First-principles data

crystal, symmetry, case, functional, remark, surface energy [J/m2]
GeTcO4, P21/c, (100) surface, DFT-r2SCAN, may be polar, 1.57
LiSi2N3 (110), Cc, -, DFT-r2SCAN, -, 2.35
tantalum osmium arsenide (TaOsAs), F-43m, (111) face, DFT-r2SCAN, -, 1.98
yttrium cobalt silicide (YCoSi2), P2_1/m, (111) face, DFT-r2SCAN, -, 1.44
Na3SiB3O8 (110), P-4, -, DFT-r2SCAN, -, 1.82
V3CP (010), Pnma, -, DFT-r2SCAN, -, 2.31
SnS2, P63/mmc, (11-21) surface, r²SCAN+rVV10, perhaps lowered by a distortion, 0.32
VWFe6, P-6m2, (20-21) surface, DFT-r2SCAN, -, 2.43
copper(I) hexafluoroarsenate (0001), R-3, -, DFT-r2SCAN, -, 0.08
hafnium titanium chromium germanide (HfTi2Cr3Ge3), Pnma, (110) face, DFT-r2SCAN, -, 1.97
FePd6Au, I41/amd, (101) surface, DFT-r2SCAN, -, 1.55
Nb2V10Au3Hg intermetallic, Pmmm, (111) face, DFT-PBEsol, -, 2.49